Simulation summary

transition-state theory on r2SCAN+rVV10 predicts that MoCl5 adsorbed on hydroxylated monoclinic HfO2(-111) surface with 2.3 terminal and 2.3 bridging OH groups per nm² (1.31 nm² cell) (remark: not checked against measurements; includes a rearrangement of the surface) has an Arrhenius Ea for molecular desorption at 250 °C of 3.10 eV, a log10 of the attempt frequency for molecular desorption in s⁻¹ at 250 °C of 17.4, a log10 of the rate constant for non-dissociative desorption in s⁻¹ at 150 °C of -19.5, a log10 of the rate constant for non-dissociative desorption in s⁻¹ at 250 °C of -12.4, a log10 of the rate constant for non-dissociative desorption in s⁻¹ at 350 °C of -7.6 and a log10 of the rate constant for non-dissociative desorption in s⁻¹ at 450 °C of -4.2.